Simulation summary

Q: What does r²SCAN give for HfTa2C2 (Fddd)?
A: The average volume per atom is 13.5 Å^3/atom.